Computed values

DD-PBE0 on HSE06 geometries gives the Sc_Hf–F_O complex in ferroelectric orthorhombic hafnia (+1 charge state, spin-1/2, at the O site with 3 Hf neighbors at an average distance of 2.10 Å, near-C1 symmetry) (remark: a lower, rearranged state exists; the electron may be partly the host's own) a net spin magnetization summed over all F sites of 0.00 electrons, a net spin magnetization summed over all Hf sites of -0.03 electrons, a net spin magnetization summed over all O sites of 1.04 electrons and a net spin magnetization summed over all Sc sites of -0.01 electrons.